Calculated properties

According to r2SCAN meta-GGA, MgTiPdIn [P4mm] has a Vzz at the In nucleus of -4.97 ×10²¹ V/m², a (Vxx − Vyy)/Vzz at the In site of 0.00, a modulus of the indium nuclear quadrupole coupling e²Qq/h of 92.8 MHz and an In NQR frequency ν_NQR (highest line) of 15.5 MHz. According to r2SCAN meta-GGA, tetragonal FePd₄PtP [#123] has an elastic shear modulus of 73.3 GPa, an E of 196 GPa, a negative ratio of transverse to axial strain of 0.33, a theoretical density of 11.4 g/cm3, an incompressibility K of 195 GPa and an elastic anisotropy index Aᵁ of 0.50. According to r2SCAN meta-GGA, triclinic Ag₄Al₃ [#2] has an elastic stiffness constant C45 of 5.8 GPa, an elastic stiffness constant C46 of 15.0 GPa and an elastic stiffness constant C56 of 1.1 GPa. At the r2SCAN meta-GGA level, cubic Ba₂RhNbO₆ [#225] shows an elastic stiffness constant C11 of 332 GPa, an elastic stiffness constant C12 of 98.5 GPa and an elastic stiffness constant C44 of 88.5 GPa. At the r2SCAN meta-GGA level, Sc6In2O [Fm-3m] shows an ε2 at 3 eV excluding the intraband (Drude) term of 10 and an ε2 at 5 eV excluding the intraband (Drude) term of 10. According to r2SCAN meta-GGA, hexagonal TiPdAs [#189] has a DOS at the Fermi level of 0.13 per eV per atom. According to r2SCAN meta-GGA, tetragonal Hf₃Ge₂ [#127] has a Vzz at the Ge nucleus of 7.02 ×10²¹ V/m², a (Vxx − Vyy)/Vzz at the Ge site of 0.15, a modulus of the germanium nuclear quadrupole coupling e²Qq/h of 33.3 MHz and a Ge NQR frequency ν_NQR (highest line) of 5.53 MHz. According to r²SCAN+rVV10, KMgInAs2 [C2/m] has a cell volume per atom of 29 Å3/atom. According to r2SCAN meta-GGA, tetragonal FePt₄ [#87] has a bare conduction-electron plasma energy Ep of 4.58 eV, a lowest bare plasma energy over all polarisations of 4.49 eV, a plasmonic figure of merit −ε′/ε″ at 633 nm of 0.44, an αs (opaque sample) of 30 %, a luminous transmittance of a 10 nm thick film of 14 % and a bandwidth of hyperbolic dispersion of 0.00 eV. At the r²SCAN+U+rVV10 level, Na3In3CrBr8 [C2/m] shows a distance between the nearest chromium and bromine atoms of 2.59 Å, a distance between the nearest sodium and bromine atoms of 2.92 Å and a distance between the nearest indium and bromine atoms of 3.24 Å. According to r2SCAN meta-GGA, Au8In2Bi [P-1] has an average Bader charge of Au of -0.30 e, an average Bader charge of In of 0.88 e and an average Bader charge of Bi of 0.67 e. At the r2SCAN meta-GGA level, Ca5La [Amm2] shows a cell volume per atom of 42 Å3/atom. At the r2SCAN meta-GGA level, tetragonal La₂RuPN [#129] shows a Vzz at the N nucleus of -2.93 ×10²¹ V/m², a (Vxx − Vyy)/Vzz at the N site of 0.00, a modulus of the nitrogen nuclear quadrupole coupling e²Qq/h of 1.45 MHz and a N NQR frequency ν_NQR (highest line) of 1.09 MHz. At the r²SCAN+U level, triclinic CuMg₂(PO₄)₂ [#2] shows a distance to the convex hull of 0.0 meV per atom and a theoretical density of 3.50 g/cm3. At the r2SCAN meta-GGA level, Ta2Ni2Pt [P4/mbm] shows an ε1 at 633 nm of 13 and an imaginary part of the relative permittivity at 633 nm of 19. According to r2SCAN meta-GGA, rhombohedral MgHf₂ZrRh₄ [#166] has a cell volume per atom of 17 Å3/atom.